Calculated properties

[r2SCAN+D3(BJ)-ATM] CuY2ScN [P4/mmm]: DOS near EF (about ±0.2 eV) = 0.532 states/eV per atom
[HSEsol] TaSiSb [P4/nmm]: DOS near EF (about ±0.2 eV) = 0.158 states/eV per atom
[LAK] RuTiAl [I4mm]: DOS near EF (about ±0.2 eV) = 0.366 states/eV per atom, avg. Fermi velocity vF = 2.847 10⁵ m/s, spin polarization P close to the Fermi level = 30.29 %, maximum atom-resolved spin moment = 0.631 Bohr magnetons
[LDA] Pd3In [Pm-3m], +1.5% equibiaxial strain in (111): DOS near EF (about ±0.2 eV) = 0.816 states/eV per atom, avg. Fermi velocity vF = 3.556 10⁵ m/s, strain energy = 6.193 meV/atom, mean in-plane stress σ∥ (positive = tensile) = 4.167 GPa
[PBEsol] W3Al2 [P4/mbm], on the lattice of Ta3Al2: DOS near EF (about ±0.2 eV) = 0.782 states/eV per atom
[r2SCAN] Pt2CuIn [I4/mmm]: DOS near EF (about ±0.2 eV) = 0.268 states/eV per atom, avg. Fermi velocity vF = 10.02 10⁵ m/s, orientationally averaged unscreened plasma frequency = 7.086 eV, ωp (basal plane) = 6.373 eV, bare c-axis plasma frequency ωp,c = 8.332 eV, (ρλ)_avg over directions = 10.56 10⁻¹⁶ Ω m²
[rVV10] PtTe [R-3m], +1.6% equibiaxial strain in (0001), other strain components zero: DOS near EF (about ±0.2 eV) = 0.521 states/eV per atom, avg. Fermi velocity vF = 7.123 10⁵ m/s, strain energy = 7.324 meV/atom, mean in-plane stress σ∥ (positive = tensile) = 2.858 GPa
[PBEsol] Ta2WGe6 [C222]: DOS near EF (about ±0.2 eV) = 0.292 states/eV per atom, shear modulus (VRH average) = 119.3 GPa, Hill-averaged Young's modulus = 291.1 GPa, Hill-averaged Poisson ratio = 0.220, longitudinal sound speed in the polycrystalline material = 5.335 km s⁻¹, polycrystalline shear wave velocity = 3.198 km s⁻¹